Simulation summary

Li$_2$FeTeO$_6$ (space group P$\bar{1}$)
functional: r2SCAN+U
largest atomic moment: 3.46 μB
magnetisation: 0.00 T
lead of parallel spins over the best other order: -20 meV per magnetic atom

LiCa$_3$NbN$_4$ (space group I4$_1$/a)
functional: HSE06
calculated band gap: 2.86 eV

Tl$_2$MgSiSe$_4$ (space group I$\bar{4}$2m)
functional: an optimally tuned hybrid (PBE-based, with a spin-orbit correction)
calculated excess of the least direct gap over the band gap, by the optimally tuned hybrid: 0.04 eV

Li5TaS4Br2 (space group Amm2)
functional: r2SCAN
magnetic moment: 0.00 μB/atom

YScAs$_2$ (space group P4/mmm)
functional: PBEsol
phonon-limited resistivity at 300 K along the best direction: 20.26 μΩ cm
ratio of the highest to the lowest resistivity by direction: 1.26
phonon-limited resistivity at 77 K by Ziman's formula: 2.88 μΩ cm
rise of the phonon-limited resistivity with temperature at 300 K: 0.38 % per K
Drude lifetime of the electrons at 300 K: 32.6 fs
plasma energy in PBEsol: 2.53 eV

RaTeI (space group P21/c)
functional: r2SCAN+rVV10
formation energy: -1.72 eV/atom

CsAsO$_2$ (space group P2$_1$)
functional: HSE06
calculated least direct gap: 4.80 eV

Sr$_3$ZnSb$_2$O$_9$ (space group P$\bar{3}$m1)
functional: r2SCAN
electron effective mass: 0.25 m_e

NiAs-type CoAs
functional: r2SCAN+rVV10
formation energy: -0.19 eV/atom
experiment: CoAs (Pnma): formation enthalpy -56.9 kJ/mol

CsScSe$_2$ (space group R$\bar{3}$m)
functional: r2SCAN, of the electrons alone, at long wavelengths
birefringence: 0.276
refractive index: 2.439

Ti$_2$Ir$_2$ZnSn$_2$ (space group P$\bar{4}$m2)
functional: r2SCAN
density: 10.65 g/cm³
energy above competing phases: 39 meV/atom
cohesive energy: 5.10 eV/atom

NaMo$_3$Te$_3$ (space group P6$_3$/m)
functional: r2SCAN+rVV10
density: 6.76 g/cm³
energy above competing phases: -62 meV/atom
cohesive energy: 4.29 eV/atom

NbO$_2$(ClO$_2$) (space group Ima2)
functional: r2SCAN+rVV10
volume: 14.5 Å³/atom

RbSnBr$_3$ (space group R$\bar{3}$)
functional: r2SCAN+rVV10
formation energy: -1.27 eV/atom

Li2CeI6 (space group P-31m)
functional: r2SCAN+rVV10
magnetic moment: 0.00 μB/atom

ZrRuSb (space group P$\bar{6}$2m), NSP calculation
functional: r2SCAN
calculated band gap: 0.00 eV